## initially bare Si0.5Ge0.5(100), with buckled dimers (p(2×2)), after adsorbing 6.5 F per nm², reaction HF(g) → F(surface) + 1/2 H2(g), 1.23 nm² cell
r²SCAN+rVV10 results
remark: this method missed its lab check on metals; a rebuilt layer, which a real surface needn't reach; one random arrangement of the alloy
average ΔE of reaction over the coverage range from zero to the present coverage: -1.69 eV

## aqueous-phase reaction between CH3C(O)OOH and Ge(GeH3)3(SiH2OH) forming CH3COOH and Ge(GeH3)3(OSiH2OH), undissociated molecules at 1 mol/L in pure water, no explicit solvent
ωB97M-V/SMD//B3LYP-D4 results
remark: checked against only a few measurements
Gibbs free energy change for the reaction at 25 °C: -443.7 kJ/mol
electronic energy difference ΔE_el (products minus reactants): -450.2 kJ/mol

## amorphous multicomponent oxide with In, Ga and Zn cations in a mole ratio of 2:1:3, In atom (bonded to 5 O and 1 H; to 5 O without the defect; 2.20 Å from the defect) at an O vacancy holding one H (charge -1; as H on metal; the missing O was bonded to 1 In, 2 Ga and 1 Zn; nearest metals Ga at 1.3 Å, In at 1.7 Å, Zn at 2.7 Å, Ga at 3.1 Å and Zn at 3.3 Å)
LAK on r²SCAN geometries results
remark: such values missed their lab check, which had only other elements; a learned potential made the glass; metals trap two of the electrons, and in HSE06 such forms are almost never as stable as charge +1
quadrupole coupling constant C_Q of ¹¹⁵In: 165 MHz

## amorphous multicomponent oxide with In, Ga and Zn cations in a mole ratio of 1:1:4, Zn atom (bonded to 4 O at 1.94 to 2.11 Å), defect-free, quenched sample 2
DFT (r2SCAN) results
remark: such values missed their lab check; a learned potential made the glass
zinc-67 quadrupolar coupling C_Q: -21.5 MHz
EFG asymmetry parameter η: 0.57

## conversion of adsorbed AlH(CH3)2Cl and adsorbed Ir(CO)3 into adsorbed Ir(CH3)(CO)3 and adsorbed AlH(CH3)Cl on Al/Ir-terminated IrAl(110)
r²SCAN+rVV10//rev-vdW-DF2 results
remark: this method puts whole depositions too far uphill; a bond is so stretched that an adsorbate may be little more than its pieces
surface reaction energy ΔE, each adsorbate in its own cell: -0.19 eV

## amorphous Ga-Zn-O with Ga:Zn = 1:5, Zn atom (neighbours O at 1.90, 1.97 and 1.99 Å; nearest metal Zn at 2.90 Å; 1.99 Å from the defect) with the most spin in its sphere at an O vacancy (charge +1; the missing O was bonded to 4 Zn; nearest metals Zn at 2.0 Å, Zn at 2.0 Å, Zn at 2.1 Å, Zn at 2.2 Å and Zn at 2.8 Å)
DFT (r2SCAN) results
remark: a learned potential made the glass; it may ionize in a larger cell; this form is never the stable one in HSE06
local s spin magnetization inside the PAW sphere: 0.030 electrons
p-orbital spin population in the atom's PAW sphere: 0.024 electrons
d-orbital spin population in the atom's PAW sphere: 0.006 electrons

## beta-silicon nitride, N-site Ge, charge 0, spin 1/2, on the N site with 3 Si at a mean 1.73 Å, about C3h symmetry, nucleus: N with 3 Si at 1.73 Å, 5.77 Å from the atom with the most spin, mean of 2 alike
DD-PBE0 on HSE06 geometries results
remark: this charge is never the stable one
a_iso(¹⁴N): 0.56 MHz
nitrogen-14 anisotropic hyperfine parameter (A∥ − a)/2: 0.23 MHz
C_Q(¹⁴N): -2.33 MHz
Voronoi atomic spin population ρ: 0.004 electrons

## an O vacancy in amorphous In-Ga-Zn oxide (In:Ga:Zn = 4:1:1), 174-atom sample no. 1, Fermi level at the conduction band minimum, against ½O2
HSE06 (relaxed in HSE06) results
remark: a learned potential made the glass; not checked against measurements
site-minimum formation energy, charge 0: 2.42 eV

## reaction H2* → 2 H* on Ru(0001) precovered with 1.3 PhEt per nm², 1.59 nm² cell, PhEt: ethylbenzene
rev-vdW-DF2 results
remark: this method missed its lab check on clean surfaces' barriers
energy barrier for the surface reaction from the adsorbed initial state: 0.07 eV
reverse barrier referenced to the products adsorbed separately: 0.76 eV
transition-state level on the energy profile, with the gas-phase reactant as zero: -0.42 eV

## titanium–osmium neutral-atom pair in isolation, lowest electronic state found, positive if the Os end is positive
scalar-relativistic r²SCAN results
dipole moment at a separation of 1.3 Å: -3.97 D
dipole moment at a separation of 1.4 Å: -3.82 D
dipole moment at a separation of 1.5 Å: -3.70 D
dipole moment at a separation of 1.6 Å: -3.66 D
dipole moment at a separation of 1.8 Å: -3.82 D

## amorphous HfO2 with 6.7 OH per nm², reaction MoO2Cl2 → MoO2Cl* + Cl* at a full inhibitor layer of trimethoxy(propyl)silane (bound by Si(nPr)(OMe)3 + H* → SiC5H13O2* + CH4O; 2.5 per nm²), 1.19 nm² cell, gas at 10 Pa
transition-state theory on rev-vdW-DF2//r²SCAN+rVV10 results
remark: not checked against measurements; from a constrained structure, not a true saddle; one patch of a glass that a learned potential made; the top may be a constrained point on the way into the layer; with estimated vibrations
Arrhenius E_a of the reaction from the adsorbed state at 400 °C: 0.48 eV
log10 of the first-order rate constant for reaction of the adsorbed species, in s⁻¹, at 400 °C: 8.6
log10 of the forward rate per site in s⁻¹ at 400 °C, ignoring the reverse reaction: -2.2

## gas-phase protolysis Ru(C2H5)Cp(CO)2 + CH3CH(CH3)OH → Ru(CH3CH(CH3)O)Cp(CO)2 + C2H6
transition-state theory with Eckart tunneling on r²SCAN-D4//ωB97X-D3(BJ) results
remark: the same calculation in ωB97M-V missed its lab check on rates
log₁₀ of the rate coefficient in cm³ molecule⁻¹ s⁻¹ at 100 °C in the high-pressure limit: -41.1
log₁₀ of the rate coefficient in cm³ molecule⁻¹ s⁻¹ at 200 °C in the high-pressure limit: -35.9
log₁₀ of the rate coefficient in cm³ molecule⁻¹ s⁻¹ at 300 °C in the high-pressure limit: -32.4
log₁₀ of the rate coefficient in cm³ molecule⁻¹ s⁻¹ at 400 °C in the high-pressure limit: -29.9

## amorphous Ga-Zn oxide (Ga:Zn = 1:2), Ga atom (bonded to 5 O; 3.94 Å from the defect) at an O vacancy (charge +2; the missing O was bonded to 4 Zn; nearest metals Zn at 2.2 Å, Zn at 2.6 Å, Zn at 3.0 Å, Ga at 3.1 Å and Zn at 3.2 Å)
LAK on r²SCAN geometries results
remark: such values missed their lab check; a learned potential made the glass
nuclear quadrupole coupling constant C_Q of ⁷¹Ga: -13.5 MHz

## bare NiAl (110) substrate, C atom (bonded to 3 H and C) of intact adsorbed HNEtMe, coverage 1.08 per nm²
RPBE ΔSCF on r²SCAN+rVV10 geometries results
remark: not checked against measurements; the hole is probably overscreened in this small cell; a charge-transfer final state, so the main line may lie higher
core-level C 1s binding-energy shift (relative to C bonded to 3 H and C in gaseous HNEtMe, after adding the adsorbate-free surface's work function): 0.04 eV

## amorphous organosilicate dielectric (SiCOH) averaging 0.67 methyl groups per silicon atom (simulated as Si27C18O45H54), one Xe atom, at one cell's bottleneck, centred 1.54 Å from the nearest atom of the undisturbed glass, closest contact Xe to H 2.90 Å
r²SCAN on r²SCAN+rVV10 geometries results
remark: not checked against measurements; the glass is a bond-switching model
overall permeation barrier along the optimal minimum-energy path (MEP) through the glass, referenced to the isolated gas species: 1.26 eV
activation energy for diffusion, from the most stable site to the top of the easiest path through the glass: 1.00 eV

## otherwise bare Si(001)-2×1 with one Sn atom in the nearest like top site that isn't bonded to the site, reaction H* + H* → H2(g) (recombinative desorption) at the two atoms of one dimer (Si-H and Si-H), 2.36 nm² cell
RPBE//r²SCAN+rVV10 results
remark: r2SCAN+rVV10 missed its lab check on barriers
activation barrier: 2.31 eV
reverse reaction barrier relative to the adsorbed product state: 0.68 eV